{"formula": "ThIrCu", "sg": "Pnma", "xc": "r²SCAN", "heat of formation [eV/atom]": -0.7}
{"formula": "MgMn2Rh2P4", "sg": "P21/m, #11", "xc": "r²SCAN", "heat of formation [eV/atom]": -0.6}
{"formula": "CsAg", "sg": "Fm-3m, #225", "xc": "r²SCAN", "heat of formation [eV/atom]": 0.2}
{"formula": "AgCuPdO2", "sg": "P2, #3", "xc": "r²SCAN", "heat of formation [eV/atom]": -0.5}